1. Hf2MnAs2 [No. 8]: DFT-LDA (remark: doubtful: it includes the strain energy of another functional's geometry) energy of mixing from Mn3As2 and Hf3As2 in the C2/m structure -74.01 meV/atom